First-principles data

a collision-limit estimate on r2SCAN-D4//PBE0-D3(BJ) gives the gas-phase reaction SiEt4 → SiEt3 + Et (remark: not checked against measurements) an upper bound on log10(k∞/s⁻¹) at 200 °C of -15.9, an upper bound on log10(k∞/s⁻¹) at 300 °C of -9.5 and an upper bound on log10(k∞/s⁻¹) at 400 °C of -5.0. r2SCAN + one-dimensional multiphonon theory with HSE06 coupling gives a Zr-for-Si substitution (ZrSi) in β-silicon nitride [P63/m] (spin state with total moment 0 μB for defect charge 0 and 1 μB for defect charge -1) (remark: such values missed their lab check badly, and real capture can be far faster) an electron-capture cross section of the 0 charge state at 300 K, direct multiphonon process of 1.1e-14 cm². scalar-relativistic r2SCAN gives the isolated neutral Sr–In diatomic system (lowest-energy electronic solution found) a highest occupied one-electron energy level at an internuclear separation of 2.2 Å of -3.45 eV, a highest occupied one-electron energy level at an internuclear separation of 2.4 Å of -3.57 eV, a highest occupied one-electron energy level at an internuclear separation of 2.6 Å of -3.42 eV and a highest occupied one-electron energy level at an internuclear separation of 2.8 Å of -3.22 eV. rev-vdW-DF2 on r2SCAN+rVV10 geometries gives one Bi atom on free-standing graphene with a four-atom hole (one C and its three neighbours) (remark: not checked against measurements; assumes that the spin changes freely) a trans-sheet penetration energy barrier measured from the as-landed position of 2.72 eV. LAK on r2SCAN geometries predicts that a Zn atom (bonded to 4 O; 2.48 Å from the defect) at interstitial H (charge -1; as a hydroxyl; nearest metals Ga at 2.3 Å, Zn at 2.4 Å, Zn at 2.5 Å, Zn at 2.5 Å and In at 3.1 Å) in amorphous In-Ga-Zn oxide (In:Ga:Zn = 1:1:2) (remark: such values missed their lab check; a learned potential made the glass; it may ionize in a larger cell; metals trap two of the electrons, and in HSE06 such forms are almost never as stable as charge +1) has a ⁶⁷Zn NMR quadrupolar coupling parameter C_Q of -25.1 MHz. r2SCAN+rVV10 predicts that SiH(NMe2)3 adsorbed on bare θ-TaN(0001), ending in Ta (molecular adsorption, coverage 1.12 nm⁻²) (remark: the surface is metastable, as it has a lower form; at best metastable, as a reacted form is lower in r2SCAN+rVV10) has a Bader charge on the adsorbate (net, positive for electron loss) of -0.94 e and a work function change upon adsorption of -1.86 eV. ωB97M-V//ωB97X-D3(BJ) predicts that the gas-phase dissociation GeMe2I → GeMeI + CH3 (remark: not checked against measurements) has a bond cleavage energy at 0 K of 1.72 eV. a collision-limit estimate on r2SCAN-D4//PBE0-D3(BJ) gives the gas-phase reaction [ZnH(NEtMe)]2 → 2 ZnH(NEtMe) (remark: not checked against measurements) an upper bound on log10(k∞/s⁻¹) at 200 °C of 4.7, an upper bound on log10(k∞/s⁻¹) at 300 °C of 7.3 and an upper bound on log10(k∞/s⁻¹) at 400 °C of 9.1. hybrid DFT (HSE06) predicts that a N-for-O substitution adjacent to an Al-for-Hf substitution (NO–AlHf) in m-hafnium oxide (charge +1, spin 1/2, on the O site with 3 Hf at a mean 2.08 Å, about C1 symmetry, nucleus: O with 3 Hf at 2.06 to 2.11 Å, 2.62 Å from the atom with the most spin) (remark: this charge is never the stable one) has a p-orbital spin population in the atom's PAW sphere of 0.012 electrons. DFT (PBEsol) gives migration of the Cu_Mo–Vac_Mo pair in molybdenum (path: the lowest for long-range travel) (remark: this method missed its lab check) an activation volume for migration (positive when the barrier increases with pressure) of -0.5 Å3, a lowest slope of migration energy vs. tensile biaxial strain in the (110) plane among hop orientations of -39 meV/%, a strain derivative of the migration barrier for biaxial strain in the (110) plane (tensile positive), maximum over orientations of 51 meV/%, a minimum strain derivative of the migration barrier over orientations, uniaxial stress along [100] (tensile strain positive) of -13 meV/% and a highest change in migration barrier per unit tensile strain over all orientations, uniaxial stress along [100] of 13 meV/%. r2SCAN+rVV10//rev-vdW-DF2 predicts that CCCC adsorbed on Al-terminated θ-CuAl2(001) (remark: the same calculation in rev-vdW-DF2 missed its lab check) has a ΔE_form (ref. CH4(g) and H2(g)) of 7.95 eV. transition-state theory on RPBE//r2SCAN+rVV10 gives the etch step (*Si)2SiCl2 → the surface without it + SiCl2(g) (SiCl2 leaving; once the site has reacted with 1 Cl2) on Si(100)-(2×1) passivated with one Cl per dimer atom (two per dimer) (in-plane supercell area: 1.18 nm2) (remark: r2SCAN+rVV10 missed its lab check on barriers; includes the strain of a crowded layer; the products lie above the transition state) a decimal logarithm of the rate constant for surmounting the barrier (s⁻¹) at T = 25 °C of 5.6, a decimal logarithm of the rate constant for surmounting the barrier (s⁻¹) at T = 250 °C of 9.3 and a decimal logarithm of the rate constant for surmounting the barrier (s⁻¹) at T = 600 °C of 11.3. DFT (r2SCAN) predicts that diffusion of the pair of substitutional S and a vacancy on Al sites along the Σ3 (111)[1-10] symmetric tilt grain boundary in CsCl-type IrAl (remark: not checked against measurements) has an E_seg relative to the same defect in bulk IrAl (negative = bound) of -0.06 eV. rev-vdW-DF2 predicts that pseudomorphic vanadium on a single layer of MoS2 (remark: the same calculation in r2SCAN+rVV10 missed its lab check on wetting; the program warned about an electronic state) has a cohesive energy per atom of the first monolayer on the substrate, including film–substrate bonding, vs. free atoms (positive = bound) of 4.00 eV. ωB97M-V/SMD//B3LYP-D4 predicts that the aqueous cleavage of the Al-N bond of Al(OH)2(H2O)-NHAl(OH)2(H2O) (a cluster model of AlN) by acetic acid (3 further explicit waters, etchant at 1 mol/L, a path on which the metal first binds the new group) (remark: this method missed its lab check; the metal has fewer neighbors than in many solids, so may react far more easily than its film; the metal may hold too few waters; ωB97M-V's barriers on metals are below measured ones; forms with a further bridge, which can be much lower, were left out) has a gas-phase ΔEel part of the activation Gibbs energy at 25 °C of 47.7 kJ mol⁻¹, a continuum solvation term of the activation Gibbs energy ΔG‡ at 25 °C of 9.7 kJ mol⁻¹, a zero-point component ΔE_ZPE of the Gibbs activation energy at 25 °C of -8.5 kJ mol⁻¹, a thermal enthalpy component of the free energy barrier at 25 °C of -2.1 kJ mol⁻¹ and a −TΔS‡ at 25 °C of 4.2 kJ mol⁻¹. hybrid DFT (HSE06) predicts that the H interstitial (H_i) in hafnium silicate [I41/amd] (charge 0, spin 1/2, about C2 symmetry, nucleus: O with 1 Si at 1.64 Å and 2 Hf at 2.14 to 2.21 Å, 2.04 Å from the atom with the most spin, mean of 2 alike) (remark: this charge is never the stable one; the sign means little, as η is near 1) has an electric quadrupole interaction constant eQV_zz/h of O-17 of -2.84 MHz and an EFG asymmetry parameter η of 0.93. hybrid DFT (HSE06) gives normal Ga-O bond near the interface of a-HfO2 on a-InGaZn4O7 (2.1 Å into the amorphous InGaZn4O7 from interface 1, total charge 0, reaction: Ga-O + H2 → Ga-H + H-O) (remark: one path at one site in one model; the products have a lower arrangement; not checked against measurements) a reverse reaction barrier of 0.44 eV and a reaction energy ΔEr (EFS − EIS) of -0.16 eV. r2SCAN on HSE06 geometries predicts that N on O's site next to a vacancy of O in wurtzite ZnO [P63mc] (charge +2, spin 1/2, about Cs symmetry, nucleus: Zn with 1 N at 1.88 Å and 2 O at 1.89 Å, 1.88 Å from the atom with the most spin) has a CQ(⁶⁷Zn) of 65.3 MHz and a spin density integrated over the atom's Voronoi cell of 0.018 electrons. HSE06 on r2SCAN geometries predicts that a Zn atom (bonded to 4 O; 3.20 Å from the defect) at an O vacancy holding one H (charge +1; as H on metal; the missing O was bonded to 1 In and 2 Ga; nearest metals Ga at 1.8 Å, Ga at 2.0 Å, In at 2.5 Å, In at 3.2 Å and Zn at 3.2 Å) in InGaZnO4 quenched into the amorphous state at 270 K ps⁻¹ (remark: such values missed their lab check; a learned potential made the glass; includes a lasting rearrangement of the glass) has a ⁶⁷Zn NMR quadrupolar coupling parameter C_Q of -24.6 MHz. DFT (r2SCAN) predicts that an O atom (bonded to 2 In and 2 Zn; 2.43 Å from the defect) at an O vacancy holding one H (charge -1; as H on metal; the missing O was bonded to 2 In and 2 Zn; nearest metals Zn at 1.9 Å, In at 1.9 Å, Zn at 2.3 Å, In at 2.6 Å and Zn at 3.7 Å) in amorphous In-Ga-Zn-O (In:Ga:Zn = 2:1:3) (remark: not checked against measurements; a learned potential made the glass; it may ionize in a larger cell; metals trap two of the electrons, and in HSE06 such forms are almost never as stable as charge +1; without the cell's charged background, about 0.2 eV higher per unit of positive charge; with the core hole its sign may differ) has an O 1s binding energy shift in the initial-state approximation, relative to the O mean in the pristine film of 0.43 eV and an O 1s binding energy shift without final-state effects, relative to the same atom in the absence of the defect of 0.48 eV. RPBE ΔSCF on r2SCAN+rVV10 geometries gives an O atom (in Cl3MoO; bonded to Mo, and to Cu of the surface) of reacted MoOCl4 (split into Cl3MoO (on Cu) and Cl (on Cu)) on pristine copper (111) substrate (adsorbed at an areal density of 1.14/nm²) (remark: not checked against measurements; other products may be lower) an O 1s core-electron binding energy shift (ΔCEBE) relative to O bound to Mo in an isolated MoOCl4 molecule once the adsorbate-free substrate's work function is added of -3.66 eV. LAK ΔSCF on r2SCAN geometries predicts that an O atom (neighbours Ga at 1.86 Å (which has 4 O), Ga at 1.92 Å (4 O), In at 2.12 Å (6 O), In at 2.62 Å (6 O); 2.42 Å from the defect) at interstitial H (charge -1; as H on metal; nearest metals Ga at 1.9 Å, In at 2.0 Å, Zn at 2.5 Å, In at 3.0 Å and In at 3.1 Å) in amorphous In-Ga-Zn-O (In:Ga:Zn = 2:1:1) (remark: not checked against measurements; a learned potential made the glass; usually not the lowest form at this charge; without the cell's charged background, about 0.2 eV higher per unit of positive charge) has a ΔEB(O 1s) with respect to the pristine-film O average of 0.39 eV. transition-state theory on r2SCAN-D4//PBE0-D3(BJ) gives the gas-phase reaction TiCl3(NHMe) → TiHCl3 + HN=CH2 (remark: not checked against measurements; the saddle lies below the separated products) a base-10 logarithm of the high-pressure limiting rate constant (in s⁻¹) at 200 °C of -11.2, a base-10 logarithm of the high-pressure limiting rate constant (in s⁻¹) at 300 °C of -7.0 and a base-10 logarithm of the high-pressure limiting rate constant (in s⁻¹) at 400 °C of -4.0. r2SCAN+rVV10 predicts that the 180° domain wall on (21-30) in wurtzite Zn0.667Mg0.333O (an IDB* with a kink every 2½ cells, whose step moves those kinks, one random arrangement of 216 sites) (remark: not checked against measurements) has a wall energy of 190 mJ/m².